{"formula": "NiAs-type magnesium selenide", "case": "ε_biax = -0.75% in the (0001) plane", "xc": "MS0", "energy relative to the unstrained structure [meV/atom]": 1.242, "average in-plane stress (tensile positive) [GPa]": -1.208}
{"formula": "calcium tin fluoride Ca3SnF2", "sg": "Cmcm", "case": "ε_biax = +1.6% in the (001) plane", "xc": "r2SCAN", "energy relative to the unstrained structure [meV/atom]": 2.846, "average in-plane stress (tensile positive) [GPa]": 1.223}